At the r2SCAN meta-GGA level, a (100)-oriented surface of FePd (iron palladium) [P4/nmm] shows a work function Φ of 4.32 eV. According to r2SCAN meta-GGA, a (012)-oriented surface of Hf2Sn intermetallic [Pnma] has a work function Φ of 4.06 eV. According to r2SCAN meta-GGA, a (102)-oriented surface of CuAu5In intermetallic [P21/m] has a work function Φ of 4.83 eV. At the r2SCAN meta-GGA level, a (10-12)-oriented surface of hexagonal Laves phase Mn2Co3Ge shows a work function Φ of 4.09 eV. According to r2SCAN+rVV10, a (110)-oriented surface of Th3Tl5 intermetallic [Cmcm] has a work function Φ of 3.83 eV. According to r2SCAN meta-GGA, a (0001)-oriented surface of IrSe2 (iridium diselenide) [P-3m1] has a work function Φ of 5.61 eV. According to r2SCAN meta-GGA, the (110) surface of TaW2Mo [Fm-3m] has a work function Φ of 4.71 eV. At the r2SCAN meta-GGA level, the (10-12) surface of BaAu2Sn [P63/mmc] shows a work function Φ of 3.59 eV. According to r2SCAN meta-GGA, the (11-1) surface of Zr4W3Mo3Re2 [C2/m] has a work function Φ of 2.98 eV. At the r2SCAN meta-GGA level, the (210) surface of FeB-type YPt [Pnma] shows a work function Φ of 3.39 eV. At the r2SCAN meta-GGA level, the (121) surface of Fe4AlB4 [Immm] shows a work function Φ of 4.90 eV. At the r2SCAN meta-GGA level, a (10-11)-oriented surface of La2SiO [R-3m] shows a work function Φ of 2.34 eV. At the r2SCAN meta-GGA level, a (11-20)-oriented surface of ScCuSb (scandium copper antimonide) [R3m] shows a work function Φ of 4.07 eV. At the r2SCAN meta-GGA level, a (012)-oriented surface of MnSi (manganese monosilicide) [Pnma] shows a work function Φ of 4.12 eV. At the r2SCAN meta-GGA level, a (113)-oriented surface of Co5Ni2Pt5 intermetallic [P4/mmm] shows a work function Φ of 5.02 eV. According to r2SCAN meta-GGA, a (10-12)-oriented surface of Sc3Hf2Si3 (scandium hafnium silicide) [P63/mcm] has a work function Φ of 3.86 eV.